DFT results

trigonal Al3 Ni2 (P-3m1, #164), Na diffusion by exchange with a vacancy, substituting for Ni, as a complex with a vacant Ni site by optB86b-vdW on r2SCAN geometries (remark: the same calculation in r2SCAN missed its lab check; an upper bound) => activation energy of diffusion at a fixed vacancy concentration 1.33 eV
cubic Al1 Os1 (Pm-3m, #221), Zr diffusion by exchange with a vacancy, substituting for Al, as a complex with a vacant Al site by optB86b-vdW on r2SCAN geometries (remark: the same calculation in r2SCAN missed its lab check; an upper bound) => activation energy of diffusion at a fixed vacancy concentration 3.61 eV
cubic ruthenium monoaluminide (Pm-3m, #221), K diffusion by exchange with a vacancy, substituting for Al, as a complex with a vacant Al site by RPBE on r2SCAN geometries (remark: the same calculation in r2SCAN missed its lab check; a structure wasn't relaxed in its final electronic state; a lower path may be missing; the vacancy wasn't relaxed in its final electronic state) => activation energy of diffusion at a fixed vacancy concentration 1.64 eV
NbSi2 (P6222), La migration by the vacancy mechanism, on Si's site, paired with a vacancy of Si by PBEsol on r2SCAN geometries (remark: the same calculation in r2SCAN missed its lab check) => activation energy of diffusion at a fixed vacancy concentration -0.20 eV
hexagonal Al1 N1 Ti2 (P63/mmc, #194), La diffusion by exchange with a vacancy, substituting for Al, as a complex with a vacant Al site by PBEsol on r2SCAN geometries (remark: the same calculation in r2SCAN missed its lab check) => activation energy of diffusion at a fixed vacancy concentration 0.12 eV
cubic nickel disilicide (Fm-3m, #225), Mo diffusion by exchange with a vacancy, substituting for Ni, as a complex with a vacant Ni site by RPBE on r2SCAN geometries (remark: the same calculation in r2SCAN missed its lab check; an upper bound) => activation energy of diffusion at a fixed vacancy concentration 2.44 eV
Ti2CN (I41/amd), Mn migration by the vacancy mechanism, an ordered alloy, on Ti's site, paired with a vacancy of Ti by DFT-r2SCAN (remark: this method missed its lab check) => activation energy of diffusion at a fixed vacancy concentration 3.90 eV
orthorhombic iridium monosilicide (Pnma, #62), Ge diffusion by exchange with a vacancy, Si sublattice, paired with V_Si, lattice parameters b < a < c by PBEsol on r2SCAN geometries (remark: the same calculation in r2SCAN missed its lab check) => activation energy of diffusion at a fixed vacancy concentration 1.23 eV
cubic zirconium(IV) carbide (Fm-3m, #225), Si diffusion by exchange with a vacancy, substituting for Zr, as a complex with a vacant Zr site by PBEsol on r2SCAN geometries (remark: the same calculation in r2SCAN missed its lab check; a lower path may be missing) => activation energy of diffusion at a fixed vacancy concentration 1.89 eV
tetragonal Al3 Ru2 (I4/mmm, #139), Ta diffusion by exchange with a vacancy, substituting for Al, as a complex with a vacant Al site by DFT-r2SCAN (remark: this method missed its lab check; a lower, disordered structure isn't counted) => activation energy of diffusion at a fixed vacancy concentration 1.46 eV
orthorhombic dinickel silicide (Pnma, #62), Zn diffusion by exchange with a vacancy, Ni sublattice, paired with V_Ni, lattice parameters b < a < c by PBEsol on r2SCAN geometries (remark: the same calculation in r2SCAN missed its lab check) => activation energy of diffusion at a fixed vacancy concentration 1.13 eV
cubic zirconium(III) nitride (Fm-3m, #225), Rh diffusion by exchange with a vacancy, substituting for Zr, as a complex with a vacant Zr site by DFT-r2SCAN (remark: this method missed its lab check) => activation energy of diffusion at a fixed vacancy concentration 2.61 eV
cubic hafnium(IV) carbide (Fm-3m, #225), Sc diffusion by exchange with a vacancy, substituting for Hf, as a complex with a vacant Hf site by DFT-r2SCAN (remark: this method missed its lab check; a lower path may be missing) => activation energy of diffusion at a fixed vacancy concentration 5.02 eV
cubic ruthenium monosilicide (Pm-3m, #221), Mo diffusion by exchange with a vacancy, substituting for Ru, as a complex with a vacant Ru site by RPBE on r2SCAN geometries (remark: the same calculation in r2SCAN missed its lab check; may not be converged with the cell's size; an upper bound) => activation energy of diffusion at a fixed vacancy concentration 3.31 eV
ZrB2 (P6/mmm), Bi migration by the vacancy mechanism, on Zr's site, paired with a vacancy of Zr by DFT-r2SCAN (remark: this method missed its lab check; may not be converged with the cell's size; an upper bound) => activation energy of diffusion at a fixed vacancy concentration 4.75 eV
orthorhombic molybdenum hemicarbide (Pbcn, #60), Os diffusion by exchange with a vacancy, Mo-site substitution plus Mo vacancy, a < c < b cell convention by PBEsol on r2SCAN geometries (remark: the same calculation in r2SCAN missed its lab check) => activation energy of diffusion at a fixed vacancy concentration 2.49 eV
hexagonal tantalum(III) nitride (P-62m, #189), Bi diffusion by exchange with a vacancy, substituting for Ta, as a complex with a vacant Ta site by PBEsol on r2SCAN geometries (remark: the same calculation in r2SCAN missed its lab check; may not be converged with the cell's size) => activation energy of diffusion at a fixed vacancy concentration 4.71 eV
hexagonal niobium diboride (P6/mmm, #191), Sb diffusion by exchange with a vacancy, substituting for Nb, as a complex with a vacant Nb site by DFT-r2SCAN (remark: this method missed its lab check; the ideal crystal is unstable in this method) => activation energy of diffusion at a fixed vacancy concentration 4.58 eV
cubic hafnium(III) nitride (Fm-3m, #225), Rh diffusion by exchange with a vacancy, substituting for Hf, as a complex with a vacant Hf site by PBEsol on r2SCAN geometries (remark: the same calculation in r2SCAN missed its lab check) => activation energy of diffusion at a fixed vacancy concentration 2.87 eV
TaB2 (P6/mmm), V migration by the vacancy mechanism, on Ta's site, paired with a vacancy of Ta by DFT-r2SCAN (remark: this method missed its lab check; the ideal crystal is unstable in this method) => activation energy of diffusion at a fixed vacancy concentration 5.74 eV
tetragonal titanium trialuminide (I4/mmm, #139), Rh diffusion by exchange with a vacancy, begun from Rh on an Al site and an Al vacancy, lowest pair configuration with Rh relocated to an Ti site by RPBE on r2SCAN geometries (remark: the same calculation in r2SCAN missed its lab check) => activation energy of diffusion at a fixed vacancy concentration 0.85 eV
RhSi (Pnma), Ta migration by the vacancy mechanism, on Rh's site, paired with a vacancy of Rh, axes b < a < c by RPBE on r2SCAN geometries (remark: the same calculation in r2SCAN missed its lab check; may not be converged with the cell's size; an upper bound) => activation energy of diffusion at a fixed vacancy concentration 2.31 eV
tetragonal dititanium nitride (P42/mnm, #136), Ir diffusion by exchange with a vacancy, substituting for Ti, as a complex with a vacant Ti site by optB86b-vdW on r2SCAN geometries (remark: the same calculation in r2SCAN missed its lab check) => activation energy of diffusion at a fixed vacancy concentration 1.67 eV
hexagonal pentatitanium trisilicide (P63/mcm, #193), Bi diffusion by exchange with a vacancy, substituting for Ti, as a complex with a vacant Ti site by RPBE on r2SCAN geometries (remark: the same calculation in r2SCAN missed its lab check) => activation energy of diffusion at a fixed vacancy concentration 1.89 eV